Computed values

LAK on r²SCAN geometries run on amorphous InGaZnO4, In atom (neighbours O at 2.10, 2.16, 2.21 and 2.24 Å; H at 2.16 Å; nearest metal Zn at 2.79 Å; 1.94 Å from the defect) with the most spin in its sphere at an O vacancy holding one H (charge 0; as H on metal; the missing O was bonded to 3 In and 1 Zn; nearest metals Zn at 1.8 Å, In at 1.9 Å, In at 2.3 Å, In at 2.3 Å and Ga at 3.5 Å) (remark: a learned potential made the glass; it may ionize in a larger cell; this form is never the stable one in HSE06) finished: s-channel spin population in the atom's projector augmented-wave sphere = 0.137 electrons, l = 1 projected spin population in the atom's PAW augmentation sphere = 0.079 electrons, d-orbital spin population in the atom's PAW sphere = 0.002 electrons